breakdown of CH2C(C)CCHCHC(C)CCHO already adsorbed on ruthenium (0001) into CCHCHC(C)CCHO* and CH2CC* | optB88-vdW//rev-vdW-DF2 (remark: the same calculation in rev-vdW-DF2 missed its lab check) | activation barrier from the adsorbed reactant: 0.72 eV
the reaction Mo((CH3)3CN)2(N(CH3)2)2* → Mo(CH3C(CH2)(CH3)N)((CH3)3CN)(N(CH3)2)2* + H* on Mo(110) precovered with 3.4 C2H5 per nm², 1.75 nm² cell | rev-vdW-DF2 (remark: this method missed its lab check on clean surfaces' barriers; the layer rearranges into a higher form than its reference, and a lower one may exist) | activation barrier from the adsorbed reactant: 0.72 eV | energy of the transition state relative to the gas-phase reactant: -1.56 eV | energy of the transition state less that on the clean surface, both relative to the gas: 2.36 eV